Computed values

Bi2Sb2SeTe5, sheet by DFT-PBEsol -> lattice constant a 4.245 Å, lattice constant b 7.349 Å, height between the outermost atoms 7.495 Å
LaZnPO (space group P4/nmm), Bi substituting for Zn, under -2.4% of biaxial strain in the (001) plane (on the ordered crystal's own axes), 1 in 8 by DFT-PBE -> lattice constant a 3.948 Å, lattice constant c 9.356 Å, mean distance from the doped site to its 8 nearest neighbours 2.835 Å, change in volume per atom 2.445 %
ordered InTe0.5Se0.5, sheet by DFT-r2SCAN -> lattice constant a 4.193 Å, lattice constant b 21.70 Å, mean distance to the nearest neighbour 2.718 Å, height between the outermost atoms 5.705 Å, mean distance from Se to its 3 nearest neighbours 2.672 Å
LiCuAl10O16 (space group P2/m), Zn substituting for Al (site 4 of 5), 1 in 10 by DFT-PBEsol -> lattice constant a 5.663 Å, lattice constant b 5.683 Å, lattice constant c 7.984 Å, mean distance from the doped site to its 4 nearest neighbours 1.937 Å, change in volume per atom 1.135 %
CrZrN2 (space group P4/mmm) by DFT-PBEsol -> lattice constant a 3.111 Å, lattice constant c 4.354 Å, density 6.748 g/cm³, mean distance to the nearest neighbour 2.177 Å, shortest distance between two atoms 2.177 Å
Sn2GeSiO8 (space group I-4) by DFT-PBEsol -> lattice constant a 4.757 Å, lattice constant c 10.70 Å, density 6.395 g/cm³, mean distance to the nearest neighbour 1.787 Å, mean distance from Sn to its 4 nearest neighbours 2.095 Å
TiGeO4 (space group Cmmm), Pd substituting for Ge, 1 in 4 by DFT-r2SCAN -> lattice constant a 6.405 Å, lattice constant b 6.438 Å, lattice constant c 2.936 Å, mean distance from the doped site to its 6 nearest neighbours 1.983 Å, change in volume per atom 1.615 %
NaBiF2Br2 (space group P4mm), under +2% of biaxial strain in the (001) plane by DFT-PBE -> lattice constant a 4.184 Å, lattice constant c 7.016 Å
Sn2S3Se (space group P3m1), I substituting for S (site 2 of 6), 16.7% I by r²SCAN+D3(BJ) -> lattice constant a 3.759 Å, lattice constant c 24.78 Å, mean distance from the doped site to its 3 nearest neighbours 3.090 Å, change in volume per atom 6.362 %
ordered PdSi0.25Ge0.75 (space group P2_1/m), Au dopant on a Pd site (site 2 of 4), 6.25% Au by DFT-PBEsol -> lattice constant a 5.710 Å, lattice constant b 3.553 Å, lattice constant c 12.34 Å, mean distance from the doped site to its 10 nearest neighbours 2.762 Å, change in volume per atom 0.936 %
MgZn2SeTe2 (space group Cm) by DFT-r2SCAN -> lattice constant a 15.90 Å, lattice constant b 4.290 Å, lattice constant c 10.24 Å, β of the conventional cell 105.4 °
BiScO3 (space group R3c) by DFT-PBE -> lattice constant a 5.780 Å, lattice constant c 14.62 Å
ZnSiAs2 (space group R3m), Ag substituting for Zn, 1 in 7 by DFT-PBE -> lattice constant a 3.999 Å, lattice constant c 19.71 Å, mean distance from the doped site to its 4 nearest neighbours 2.507 Å, change in volume per atom 0.839 %
ThRhSi3 (space group I4mm), Zn substituting for Si (4-fold site), 1 in 15 by DFT-r2SCAN -> lattice constant a 4.254 Å, lattice constant c 9.751 Å, mean distance from the doped site to its 4 nearest neighbours 2.545 Å, change in volume per atom 0.495 %
YPtGa (space group P-62m) by DFT-r2SCAN -> lattice constant a 7.344 Å, lattice constant c 3.765 Å, density 10.02 g/cm³, mean distance to the nearest neighbour 2.771 Å, shortest distance between two atoms 2.659 Å
ordered Ge0.25Si0.75O2 (space group C2) by DFT-PBEsol -> lattice constant a 7.072 Å, lattice constant b 7.064 Å
Hf2TiS6 (space group P-1), Bi substituting for Ti, 1 in 4 by PBE+D3(BJ) -> lattice constant a 3.600 Å, lattice constant b 5.633 Å, lattice constant c 9.440 Å, mean distance from the doped site to its 6 nearest neighbours 2.738 Å, change in volume per atom 2.368 %
CdO, (110) film, about 14 Å thick by DFT (LDA) -> lattice constant a 3.546 Å, lattice constant b 5.015 Å, mean distance to the nearest neighbour 2.137 Å, height between the outermost atoms 12.48 Å
ordered Ga0.5Al0.5P (space group P-4m2) by DFT-PBE -> lattice constant a 3.894 Å, lattice constant c 5.502 Å
Pt2Ge (space group I4/mmm) by DFT-PBEsol -> lattice constant a 3.940 Å, lattice constant c 6.352 Å, density 15.59 g/cm³, mean distance to the nearest neighbour 2.530 Å, mean distance from Ge to its 8 nearest neighbours 2.530 Å
Sc6In2CN (space group Fm-3m) by DFT-PBE -> lattice constant a 9.020 Å
spinel Ge3N4, Si dopant on a Ge site (4-fold site), 1 in 12 by DFT-PBEsol -> lattice constant a 8.208 Å, mean distance from the doped site to its 4 nearest neighbours 1.815 Å, change in volume per atom -1.452 %
ordered W0.5Mo0.5O3 (space group P2_1/m) by rev-vdW-DF2 -> lattice constant a 3.840 Å, lattice constant b 3.738 Å, lattice constant c 14.21 Å, β of the conventional cell 90.30 °
ordered Ta0.5Nb0.5N (space group Imm2) by DFT-PBEsol -> lattice constant a 2.885 Å, lattice constant b 2.887 Å, lattice constant c 10.22 Å
WMoSe3Te (space group P3m1), In dopant on a W site, 1 in 4 by PBE+D3(BJ) -> lattice constant a 3.409 Å, lattice constant c 12.80 Å, mean distance from the doped site to its 6 nearest neighbours 2.683 Å, change in volume per atom 3.414 %
HgS (space group P6_3mc) by DFT-PBEsol -> lattice constant a 4.161 Å, lattice constant c 20.37 Å, density 7.587 g/cm³, mean distance to the nearest neighbour 2.546 Å, shortest distance between two atoms 2.546 Å; vs experiment: HgS (phase not stated): density = 8.1 g/cm³ (given as specific gravity)
B2 TiRu (space group Pm-3m), Zr substituting for Ti, 1 in 16 by DFT-r2SCAN -> lattice constant a 3.083 Å, mean distance from the doped site to its 8 nearest neighbours 2.714 Å, change in volume per atom 1.287 %
InGaAl2O6 (space group R3) by DFT-PBEsol -> lattice constant a 5.008 Å, lattice constant c 13.56 Å
Ti6TaVC4 (space group Cm), W dopant on a Ti site (site 4 of 4), 1 in 12 by DFT-PBE -> lattice constant a 10.48 Å, lattice constant b 6.021 Å, lattice constant c 6.028 Å, mean distance from the doped site to its 3 nearest neighbours 2.100 Å, change in volume per atom -0.920 %
collapsed tetragonal CaFe2As2 by DFT-PBEsol -> lattice constant a 3.936 Å, lattice constant c 10.20 Å; vs experiment: a = 3.872, c = 11.73 Å (tetragonal, 297 K)
CeCoSn (space group P4/nmm) by DFT-PBEsol -> lattice constant a 4.413 Å, lattice constant c 6.643 Å
Hf2ZrCN2 (space group I4mm) by DFT-r2SCAN -> lattice constant a 3.232 Å, lattice constant c 13.79 Å